Relaxed structures from a DFT study of these cases:
- a single Rh adatom on TiN(111), with a full layer of F in the places of the next N
- a 2-atom Rh cluster on TiN(111), with a full layer of F in the places of the next N
- a 3-atom Rh cluster on TiN(111), with a full layer of F in the places of the next N

They can include metastable forms and reference structures, such as a clean host or a free molecule. Learned potentials proposed many of the starting structures, and made any amorphous part.

A slab (F12N36O12RhTi48), relaxed in r2SCAN+rVV10 with the first 48 atoms held:
109
Lattice="10.3475 0 0 -5.1737 8.9612 0 0 0 27.9" pbc="T T F"
O 1.725 0 2
O 6.898 0 2
O -0.862 1.494 2
O 4.311 1.494 2
O 1.725 2.987 2
O 6.898 2.987 2
O -0.862 4.481 2
O 4.311 4.481 2
O -3.449 5.974 2
O 1.725 5.974 2
O -0.862 7.468 2
O 4.311 7.468 2
Ti 3.449 0 2.95
Ti 8.623 0 2.95
Ti 0.862 1.494 2.95
Ti 6.036 1.494 2.95
Ti -1.725 2.987 2.95
Ti 3.449 2.987 2.95
Ti 0.862 4.481 2.95
Ti 6.036 4.481 2.95
Ti -1.725 5.974 2.95
Ti 3.449 5.974 2.95
Ti -4.312 7.468 2.95
Ti 0.862 7.468 2.95
N 0 0 4.17
N 5.174 0 4.17
N 2.587 1.494 4.17
N 7.761 1.494 4.17
N 0 2.987 4.17
N 5.174 2.987 4.17
N -2.587 4.481 4.17
N 2.587 4.481 4.17
N 0 5.974 4.17
N 5.174 5.974 4.17
N -2.587 7.468 4.17
N 2.587 7.468 4.17
Ti 1.725 0 5.389
Ti 6.898 0 5.389
Ti -0.862 1.494 5.389
Ti 4.311 1.494 5.389
Ti 1.725 2.987 5.389
Ti 6.898 2.987 5.389
Ti -0.862 4.481 5.389
Ti 4.311 4.481 5.389
Ti -3.449 5.974 5.389
Ti 1.725 5.974 5.389
Ti -0.862 7.468 5.389
Ti 4.311 7.468 5.389
N 3.444 0.001 6.624
N 8.628 0.009 6.623
N 0.863 1.493 6.617
N 6.012 1.494 6.61
N -1.72 2.983 6.63
N 3.438 2.987 6.623
N 0.864 4.475 6.63
N 6.041 4.48 6.622
N -1.711 5.951 6.612
N 3.46 5.996 6.61
N -4.31 7.473 6.624
N 0.86 7.464 6.622
Ti 7.706 1.495 7.83
Ti 2.613 4.529 7.829
Ti -2.563 7.427 7.815
Ti 0.017 0.038 7.907
Ti 2.546 1.498 7.907
Ti 0.023 2.948 7.914
Ti 5.155 2.996 7.857
Ti 7.764 4.469 7.885
Ti 0.008 5.965 7.886
Ti 5.184 5.974 7.873
Ti 2.589 7.489 7.857
Ti -0.005 8.952 7.874
N 6.894 0.002 9.053
N 4.291 1.495 9.092
N 9.47 1.488 9.068
N 1.737 2.997 9.068
N 6.91 2.987 9.091
N -0.853 4.465 9.122
N 4.312 4.485 9.054
N -3.442 5.97 9.06
N 1.72 5.965 9.091
N -0.861 7.46 9.062
N 4.321 7.486 9.091
N -3.444 8.953 9.066
Ti 8.602 0.048 10.132
Ti 3.417 3.029 10.132
Ti -4.256 7.478 10.127
Ti -1.762 8.92 10.127
Ti 6.042 1.489 10.15
Ti -1.652 2.909 10.197
Ti 0.895 4.379 10.196
Ti 6.025 4.48 10.157
Ti -1.741 6.003 10.171
Ti 3.451 5.969 10.15
Ti 0.869 7.478 10.157
F 5.151 0.006 11.393
F 7.681 1.445 11.433
F 5.162 2.979 11.391
F 2.671 4.526 11.432
F 7.713 4.515 11.409
F -0.005 6.033 11.408
F 5.181 5.997 11.393
F 2.6 7.475 11.392
F 2.686 1.509 11.5
F -2.608 7.505 11.467
F 5.112 8.882 11.497
Ti 0.895 1.436 12.306
Rh -0.152 3.253 12.302
F 1.074 1.086 14.033

A slab (F12N36O12RhTi48), relaxed in RPBE with the first 48 atoms held:
109
Lattice="10.3475 0 0 -5.1737 8.9612 0 0 0 27.9" pbc="T T F"
O 1.725 0 2
O 6.898 0 2
O -0.862 1.494 2
O 4.311 1.494 2
O 1.725 2.987 2
O 6.898 2.987 2
O -0.862 4.481 2
O 4.311 4.481 2
O -3.449 5.974 2
O 1.725 5.974 2
O -0.862 7.468 2
O 4.311 7.468 2
Ti 3.449 0 2.95
Ti 8.623 0 2.95
Ti 0.862 1.494 2.95
Ti 6.036 1.494 2.95
Ti -1.725 2.987 2.95
Ti 3.449 2.987 2.95
Ti 0.862 4.481 2.95
Ti 6.036 4.481 2.95
Ti -1.725 5.974 2.95
Ti 3.449 5.974 2.95
Ti -4.312 7.468 2.95
Ti 0.862 7.468 2.95
N 0 0 4.17
N 5.174 0 4.17
N 2.587 1.494 4.17
N 7.761 1.494 4.17
N 0 2.987 4.17
N 5.174 2.987 4.17
N -2.587 4.481 4.17
N 2.587 4.481 4.17
N 0 5.974 4.17
N 5.174 5.974 4.17
N -2.587 7.468 4.17
N 2.587 7.468 4.17
Ti 1.725 0 5.389
Ti 6.898 0 5.389
Ti -0.862 1.494 5.389
Ti 4.311 1.494 5.389
Ti 1.725 2.987 5.389
Ti 6.898 2.987 5.389
Ti -0.862 4.481 5.389
Ti 4.311 4.481 5.389
Ti -3.449 5.974 5.389
Ti 1.725 5.974 5.389
Ti -0.862 7.468 5.389
Ti 4.311 7.468 5.389
N 0.862 1.494 6.649
N 6.012 1.495 6.645
N -1.71 5.95 6.646
N 3.46 5.996 6.645
N 3.446 0.001 6.659
N 8.627 0.008 6.658
N -1.722 2.984 6.665
N 3.44 2.988 6.658
N 0.864 4.477 6.665
N 6.039 4.48 6.658
N -4.311 7.471 6.659
N 0.862 7.465 6.658
Ti 7.71 1.497 7.882
Ti 5.154 2.996 7.911
Ti 2.61 4.527 7.882
Ti 7.762 4.468 7.939
Ti 0.01 5.967 7.939
Ti 5.183 5.973 7.926
Ti -2.564 7.428 7.863
Ti 2.589 7.49 7.911
Ti -0.003 8.953 7.926
Ti 0.016 0.038 7.955
Ti 2.546 1.499 7.955
Ti 0.021 2.951 7.964
N 6.899 0.005 9.134
N 9.48 1.491 9.145
N 1.729 2.99 9.145
N 4.307 4.482 9.135
N -3.444 5.972 9.138
N -0.863 7.462 9.138
N -3.443 8.952 9.131
N 4.287 1.495 9.178
N 6.909 2.988 9.172
N -0.853 4.465 9.204
N 1.718 5.965 9.172
N 4.323 7.49 9.178
Ti 8.61 0.061 10.232
Ti 3.403 3.029 10.232
Ti -4.249 7.486 10.223
Ti -1.771 8.917 10.223
Ti 6.046 1.491 10.252
Ti -1.651 2.906 10.296
Ti 0.896 4.376 10.296
Ti 6.024 4.483 10.259
Ti -1.742 6.004 10.268
Ti 3.447 5.965 10.252
Ti 0.867 7.48 10.26
F 5.146 0.011 11.544
F 5.157 2.979 11.543
F 5.179 6.004 11.544
F 2.603 7.478 11.543
F 7.684 1.444 11.592
F 2.669 4.523 11.592
F 7.702 4.529 11.563
F -0.012 6.049 11.563
F -2.612 7.512 11.618
F 2.626 1.489 11.674
F 5.158 8.925 11.674
Rh -0.17 3.282 12.514
Ti 0.882 1.459 12.643
F 1.041 1.186 14.415

A slab (F12N36O12RhTi48), relaxed in PBEsol with the first 48 atoms held:
109
Lattice="10.3475 0 0 -5.1737 8.9612 0 0 0 27.9" pbc="T T F"
O 1.725 0 2
O 6.898 0 2
O -0.862 1.494 2
O 4.311 1.494 2
O 1.725 2.987 2
O 6.898 2.987 2
O -0.862 4.481 2
O 4.311 4.481 2
O -3.449 5.974 2
O 1.725 5.974 2
O -0.862 7.468 2
O 4.311 7.468 2
Ti 3.449 0 2.95
Ti 8.623 0 2.95
Ti 0.862 1.494 2.95
Ti 6.036 1.494 2.95
Ti -1.725 2.987 2.95
Ti 3.449 2.987 2.95
Ti 0.862 4.481 2.95
Ti 6.036 4.481 2.95
Ti -1.725 5.974 2.95
Ti 3.449 5.974 2.95
Ti -4.312 7.468 2.95
Ti 0.862 7.468 2.95
N 0 0 4.17
N 5.174 0 4.17
N 2.587 1.494 4.17
N 7.761 1.494 4.17
N 0 2.987 4.17
N 5.174 2.987 4.17
N -2.587 4.481 4.17
N 2.587 4.481 4.17
N 0 5.974 4.17
N 5.174 5.974 4.17
N -2.587 7.468 4.17
N 2.587 7.468 4.17
Ti 1.725 0 5.389
Ti 6.898 0 5.389
Ti -0.862 1.494 5.389
Ti 4.311 1.494 5.389
Ti 1.725 2.987 5.389
Ti 6.898 2.987 5.389
Ti -0.862 4.481 5.389
Ti 4.311 4.481 5.389
Ti -3.449 5.974 5.389
Ti 1.725 5.974 5.389
Ti -0.862 7.468 5.389
Ti 4.311 7.468 5.389
N 3.445 0.001 6.611
N 8.629 0.009 6.61
N 0.862 1.493 6.607
N 6.012 1.495 6.598
N -1.721 2.984 6.617
N 3.439 2.987 6.61
N 0.864 4.476 6.617
N 6.04 4.48 6.609
N -1.711 5.951 6.6
N 3.461 5.996 6.598
N -4.31 7.472 6.611
N 0.861 7.464 6.609
Ti 7.709 1.495 7.806
Ti 5.155 2.995 7.833
Ti 2.611 4.526 7.806
Ti 5.184 5.976 7.849
Ti -2.565 7.429 7.794
Ti 2.589 7.488 7.833
Ti -0.006 8.953 7.849
Ti 0.017 0.036 7.881
Ti 2.547 1.498 7.881
Ti 0.022 2.95 7.887
Ti 7.765 4.469 7.86
Ti 0.008 5.965 7.86
N 6.892 0.004 9.022
N 9.474 1.489 9.042
N 1.734 2.994 9.042
N 4.311 4.488 9.022
N -3.441 5.968 9.029
N -0.861 7.458 9.029
N -3.445 8.953 9.038
N 4.287 1.495 9.06
N 6.905 2.987 9.055
N -0.85 4.46 9.088
N 1.721 5.968 9.055
N 4.323 7.49 9.06
Ti 8.598 0.046 10.089
Ti 6.037 1.491 10.107
Ti -1.665 2.913 10.149
Ti 3.421 3.032 10.089
Ti 0.897 4.392 10.149
Ti 6.026 4.48 10.114
Ti -1.736 5.993 10.125
Ti 3.451 5.973 10.107
Ti -4.257 7.474 10.084
Ti 0.868 7.477 10.114
Ti -1.757 8.918 10.083
F 5.156 0.005 11.351
F 7.682 1.444 11.387
F 5.166 2.983 11.352
F 2.67 4.524 11.387
F 7.705 4.522 11.371
F -0.008 6.043 11.37
F 5.178 5.993 11.351
F -2.604 7.497 11.412
F 2.595 7.473 11.352
F 2.691 1.508 11.466
F 5.109 8.879 11.464
Rh -0.149 3.246 12.235
Ti 0.897 1.432 12.251
F 1.075 1.119 13.983
